We ran r²SCAN on an extra Ta atom in amorphous Al2O3 (charge +4, mean over cells' lowest sites) (remark: a learned potential made the glass) and found that its Bader effective charge of Ta, positive for electron loss is 2.55 e and its total spin magnetic moment is 1 Bohr magnetons. When an extra Ta atom in amorphous In2O3 (charge +5, mean over cells) is calculated with r²SCAN (remark: a learned potential made the glass; a saddle is unconfirmed), the Bader charge of Ta at the transition state of migration is 2.84 e, the transition-state total magnetic moment for migration is 0.0 Bohr magnetons, the nearest-neighbor distance of Ta at the transition state of migration is 1.85 Å and the distortion energy of the amorphous matrix at the saddle point for migration is 13.27 eV. We ran r²SCAN on Ta interstitial in a-Mo2C (relaxed from the largest voids, mean over sites) (remark: a learned potential made the glass) and found that its Bader partial charge of tantalum at the transition state of the lowest-activation-energy hop is 1.10 e, its Bader atomic volume of Ta at the saddle point of the lowest-barrier jump is 14.2 Å^3, its atomic magnetic moment of Ta at the saddle of the minimum-barrier hop is 0 Bohr magnetons and its first-neighbor distance of Ta at the saddle of the hop with the lowest activation energy is 2.23 Å. We ran r²SCAN on Ta interstitial in a-Ni60Nb40 (relaxed from the largest voids, mean over sites) (remark: a learned potential made the glass) and found that its Bader partial charge of tantalum at the transition state of the lowest-activation-energy hop is 0.59 e, its Bader atomic volume of Ta at the saddle point of the lowest-barrier jump is 15.9 Å^3, its atomic magnetic moment of Ta at the saddle of the minimum-barrier hop is 0 Bohr magnetons and its first-neighbor distance of Ta at the saddle of the hop with the lowest activation energy is 2.38 Å. We ran r²SCAN on Ta migration by the interstitial mechanism in Mo3Si in Pm-3n and found that its tantalum Bader net charge in the minimum-energy state is 0.88 e, its magnetic moment of Ta in the lowest-energy state is 0 Bohr magnetons, its ΔV_rel (ground state) is 28.4 Å^3, its closest Ta-Mo contact in the lowest-energy structure is 2.51 Å and its closest Ta-Si contact in the lowest-energy structure is 2.70 Å. When a surface Ta atom (bonded to 5 O, and to N of the adsorbate; 3.7 Å below the adsorbate-free surface's top heavy atom) beside intact adsorbed pyridine on a-Ta2O5 functionalized with OH at 4.7 groups/nm² (coverage 0.79 per nm²) is calculated with r²SCAN on r²SCAN+rVV10 geometries (remark: one small patch, and a learned potential made the glass; the surface is metastable, as it has a lower form), the Bader effective charge of tantalum in the ground state is 2.93 e and the atoms-in-molecules (AIM) charge on Ta with the core vacancy present and its charge counted is 2.80 e. We ran r²SCAN on diffusion of interstitial Ta in Ti2CN in I41/amd (an ordered alloy) and found that its tantalum Bader net charge in the minimum-energy state is 2.09 e, its magnetic moment of Ta in the lowest-energy state is 0 Bohr magnetons, its ΔV_rel (ground state) is 24.8 Å^3, its closest Ta-C contact in the lowest-energy structure is 2.12 Å and its closest Ta-N contact in the lowest-energy structure is 2.14 Å.